Calculated properties

## Cu2SnTeS2 (space group Cmc21)
r²SCAN results
formation energy: -0.31 eV/atom

## Hf2Ru3Sb2 (space group R3m)
r2SCAN+rVV10 results
net spin moment: 0.00 μB/atom

## MgCd11Zn4Se16 (space group I-42m)
r2SCAN+rVV10 results
net spin moment: 0.00 μB/atom

## Cu2ZnSiTe2S2 (space group C2)
HSE06 results
net spin moment: 0.00 μB/atom

## MgV4Ru5 (space group P4/mmm)
r²SCAN results
computed energy band gap: 0.00 eV

## Suzuki-type Li6MgBr8 (space group Fm-3m)
HSE06 results
computed energy band gap: 6.01 eV

## HfIr2 (space group I41/amd)
r²SCAN results
minimum swap energy ΔE_swap over pairs of unlike atoms: 2.45 eV

## Tb3Be2Ge4 (space group C2/m)
r²SCAN results
theoretical density: 7.75 g/cc
signed distance to the hull of all other phases (positive above): 95 meV/atom
D(EF): 0.33 per eV per atom

## CuSc8Al7F48 (space group P-1)
r²SCAN results
formation energy: -3.92 eV/atom

## SmMo6Se4S4 (space group P1), (010) surface
RPBE results
nitrogen adsorption energy calculated with the RPBE functional: 1.11 eV

## LiAlTe2 (space group I-42d), (110) surface
r²SCAN results
r2SCAN-calculated energy of nondissociative adsorption of H2: -0.10 eV

## Ag2CdSnSe2S2 (space group C2)
r2SCAN+rVV10 results
computed energy band gap: 0.40 eV

## AgCdAlTe3 (space group Cc)
the study of doping limits (r2SCAN, against HSE06's band edges) results
p-type doping limit above the VBM: 0.16 eV
n-type Fermi-level pinning position below the conduction band edge: 0.55 eV

## ZnGeO3 (space group Pnma)
HSE06 results
formation energy: -1.55 eV/atom

## HoInTe2 (space group R-3m)
r2SCAN+rVV10 results
theoretical density: 6.72 g/cc
signed distance to the hull of all other phases (positive above): 20 meV/atom

## Pt2Au3 (space group R-3m)
r²SCAN results
mean E_vac for a set of vacancies: 0.50 eV

## LiAg7B24O40 (space group P1)
r2SCANh results
computed Eg^SOC: 3.71 eV
theoretical density: 4.18 g/cc
signed distance to the hull of all other phases (positive above): 10 meV/atom

## Ag2CuPO4 (space group P1), Ni dopant on a Cu site (Ni_Cu)
the study of a defect (r2SCAN, against HSE06's band edges) results
formation energy of the defect with the Fermi level at mid-gap, under growth conditions that favour it: 0.65 eV

## Ca2Co3O8 (space group R-3m)
r²SCAN results
elongation ratio of the Wulff shape: 1.02
flatness of the crystal's equilibrium form: 1
area-averaged γ of the equilibrium crystal shape (ECS): 1.121 J/m2
5 nm particle formation energy: -1.722 eV/atom
equilibrium morphology sphericity: 0.95

## Ti4Fe (space group I4/m)
r²SCAN results
bulk modulus B0: 115 GPa

## Hf4Al3 (space group P6/mmm)
r2SCAN+rVV10 results
formation energy: -0.45 eV/atom

## Y2Cu17 (space group R-3m), (21-31) surface
r²SCAN results
surface energy: 1.59 J/m2

## Sr2ZnS3 (space group Pnma), (210) surface
r²SCAN results
surface energy: 0.52 J/m2

## MgPd2 (space group Pnma)
RPBE results
oxygen adsorption energy calculated with the RPBE functional: 0.48 eV
carbon adsorption energy calculated with the RPBE functional: 2.64 eV
DFT-RPBE ΔΔE_ads(C − O): 2.164 eV

## Mn2Ru3Ga4 (space group P-3m1)
r²SCAN results
theoretical density: 9.20 g/cc
signed distance to the hull of all other phases (positive above): 129 meV/atom
cohesive energy of the solid: 4.31 eV/atom
D(EF): 0.28 per eV per atom

## Ir7Al (space group Fm-3m), (211) surface
r²SCAN results
surface energy: 2.83 J/m2

## α-Sr2VO4 (space group I4/mmm)
r²SCAN results
modulus of elasticity in shear: 78 GPa
elastic modulus (E): 200 GPa

## MgPd6Sb (space group Fm-3m), (331) surface
r²SCAN results
surface energy: 1.46 J/m2

## Ba2LaTaO6 (space group C2/m), neutral O vacancy (V_O), O-rich
r²SCAN results
energy of formation: 6.81 eV

## LuY7Ni4F32 (space group Cm)
r2SCAN+U results
remark: the magnetic order is undecided
maximum local magnetic moment: 1.74 μ_B
magnetization: 0.00 T
energy of the lowest non-ferromagnetic order relative to the ferromagnetic state: 0.0 meV per magnetic atom

## YMoC2 (space group Pnma)
r²SCAN results
formation energy: -0.36 eV/atom

## alpha-Hf, (11-23) surface
r²SCAN results
work function φ: 3.36 eV
measured: Hf (P63/mmc): work function 3.9 eV (commercially pure, 0.2-3% Zr)